Q: What does rSCAN give for TiTaWGa (space group F-43m) (on the lattice of TiTaWAl) (remark: doubtful: the average over energy may be far from the value at the Fermi level itself, and can even change the other way)?
A: The DOS within ~0.2 eV of E_F is 0.373 states/eV per atom.